crystal	case	functional	remark	total spin population on the Hf atoms [electrons]	total spin population on the Mg atoms [electrons]	total spin population on the O atoms [electrons]	total spin population on the Si atoms [electrons]
ferroelectric orthorhombic hafnium oxide	Si–Mg complex (Si_Hf–Mg_Hf), charge state -3, total spin 1/2, approximate point group C1	DD-PBE0 on HSE06 geometries	the electron may be partly the host's own	0.04	0.00	0.35	0.60